Computed values

| crystal | system | functional | remark | longitudinal sound speed along c at open circuit [km/s] |
|---|---|---|---|---|
| wurtzite AlN alloyed with Zn and Sn at 25% and 25% of the cation sites, respectively | zero stress, one Al24Zn12Sn12N48 special quasirandom structure (SQS) | PBEsol | the gap is narrow, which makes responses unsure | 7.86 |